First-principles data

Compound, Symmetry, System, Theory, Remark, Result
InP, F-43m, "periodically ordered alloy containing 1 Al_In per 8 In lattice sites, neutral In7AlP8 supercell, space group F-43m, (111)[11-2] shear, all other stress components relaxed", r2SCAN, -, strain energy (at 21% shear strain) 77.2 meV/atom; strain energy (at 24.5% shear strain) 100.6 meV/atom; strain energy (at 28% shear strain) 125.8 meV/atom; strain energy (at 31.5% shear strain) 152.5 meV/atom; strain energy (at 35% shear strain) 180.2 meV/atom; strain energy (at 38.5% shear strain) 208.3 meV/atom
CoFe, Pm-3m, "in tension along [110], other stresses relaxed", PBEsol, -, strain energy (at 1% tensile strain) 1.0 meV/atom; strain energy (at 2.5% tensile strain) 5.9 meV/atom; strain energy (at 5% tensile strain) 23.0 meV/atom; strain energy (at 7.5% tensile strain) 49.9 meV/atom; strain energy (at 10% tensile strain) 85.7 meV/atom; strain energy (at 12.5% tensile strain) 129.2 meV/atom
W, Im-3m, "periodically ordered alloy containing 1 Cd_W per 16 W lattice sites, charge-neutral W15Cd cell with Pm-3m symmetry, uniaxial tensile loading along [100], all other stress components relaxed to zero", r2SCAN, -, strain energy (at 1% tensile strain) 1.8 meV/atom; strain energy (at 2.5% tensile strain) 10.9 meV/atom; strain energy (at 5% tensile strain) 40.6 meV/atom; strain energy (at 7.5% tensile strain) 84.0 meV/atom; strain energy (at 10% tensile strain) 135.3 meV/atom; strain energy (at 12.5% tensile strain) 189.5 meV/atom
Si, Fd-3m, "periodically ordered alloy containing 1 N_Si per 16 Si lattice sites, cell formula Si15N, SG R3m, charge 0, tensile axis [111], other σ_ij = 0", r2SCAN, "run without spin, though a magnetic state lies lower at the highest stress; the cell distorts with no load, and only one orientation of that was followed", strain energy (at 15% tensile strain) 172.7 meV/atom; strain energy (at 17.5% tensile strain) 223.3 meV/atom; strain energy (at 20% tensile strain) 273.5 meV/atom
tetragonal TiO2, P4_2/mnm, "rutile-type structure, uniaxial tension along [100], other stresses relaxed", r2SCAN, past the first instability in r2SCAN, strain energy (at 17.5% tensile strain) 152.8 meV/atom; strain energy (at 20% tensile strain) 194.8 meV/atom; strain energy (at 22.5% tensile strain) 239.3 meV/atom; strain energy (at 25% tensile strain) 285.4 meV/atom; strain energy (at 27.5% tensile strain) 332.4 meV/atom; strain energy (at 30% tensile strain) 379.3 meV/atom
SiC, P63mc, "wurtzite structure, in tension along [0001], other stresses relaxed", r2SCAN, -, strain energy (at 1% tensile strain) 1.8 meV/atom; strain energy (at 2.5% tensile strain) 11.0 meV/atom; strain energy (at 5% tensile strain) 42.4 meV/atom; strain energy (at 7.5% tensile strain) 91.0 meV/atom; strain energy (at 10% tensile strain) 153.3 meV/atom; strain energy (at 12.5% tensile strain) 225.1 meV/atom
tetragonal Mo5Si3, I4/mcm, "W5Si3-type phase, stretched in the [001] direction under uniaxial stress conditions", r2SCAN, past the first instability in r2SCAN, strain energy (at 25% tensile strain) 441.0 meV/atom; strain energy (at 27.5% tensile strain) 498.2 meV/atom; strain energy (at 30% tensile strain) 555.6 meV/atom; strain energy (at 32.5% tensile strain) 613.3 meV/atom; strain energy (at 35% tensile strain) 671.1 meV/atom; strain energy (at 37.5% tensile strain) 728.9 meV/atom
orthorhombic PdSi, Pnma, "structure type MnP, lattice parameters b < a < c, [100] tensile test under uniaxial stress conditions", r2SCAN, past the first instability in r2SCAN, strain energy (at 15% tensile strain) 102.3 meV/atom; strain energy (at 17.5% tensile strain) 131.2 meV/atom; strain energy (at 20% tensile strain) 160.5 meV/atom
cubic KTaO3, Pm-3m, "cubic perovskite, (001)[110] shear, remaining stress components relaxed", r2SCAN, past the first instability in r2SCAN, strain energy (at 7% shear strain) 20.9 meV/atom; strain energy (at 10.5% shear strain) 47.4 meV/atom; strain energy (at 14% shear strain) 84.7 meV/atom; strain energy (at 17.5% shear strain) 133.2 meV/atom; strain energy (at 21% shear strain) 193.4 meV/atom; strain energy (at 24.5% shear strain) 265.4 meV/atom
GaN, P6_3mc, "periodically ordered alloy containing 1 Sc_Ga per 6 Ga lattice sites, hexagonal wurtzite, P31m-symmetric Ga5ScN6 cell with no net charge, shear deformation in the (10-10)[-12-10] system, otherwise stress-free", r2SCAN, -, strain energy (at 21% shear strain) 126.2 meV/atom; strain energy (at 24.5% shear strain) 163.7 meV/atom; strain energy (at 26.3% shear strain) 183.2 meV/atom; strain energy (at 28% shear strain) 202.1 meV/atom; strain energy (at 29.8% shear strain) 221.0 meV/atom; strain energy (at 31.5% shear strain) 239.4 meV/atom
tetragonal TaAl3, I4/mmm, "D0₂₂ structure, uniaxial compression along [110], other stresses relaxed", r2SCAN, -, strain energy (at 12% compressive strain) 331.6 meV/atom
ZrC, Fm-3m, "in tension along [110], other stresses relaxed", r2SCAN, past the first instability in r2SCAN, strain energy (at 15% tensile strain) 288.8 meV/atom; strain energy (at 17.5% tensile strain) 375.1 meV/atom; strain energy (at 20% tensile strain) 467.2 meV/atom; strain energy (at 22.5% tensile strain) 563.7 meV/atom; strain energy (at 25% tensile strain) 663.2 meV/atom; strain energy (at 27.5% tensile strain) 764.4 meV/atom